Simulation summary

Formula & Case & Functional & Remark & Binding energy before reaction (negative if bound) [eV] & ΔE_rxn from the separated reactants to the product [eV] \\
\hline
Si(110) surface with its remaining dangling bonds terminated by H & reaction Ge2H6(g) → GeH3* + GeH3* (dissociative adsorption) at two top atoms that surface each other across a trough (bare Si and bare Si), 1.25 nm² surface cell & HSE06-D3(BJ)//r²SCAN+rVV10 & not checked against measurements & -0.53 & -2.61 \\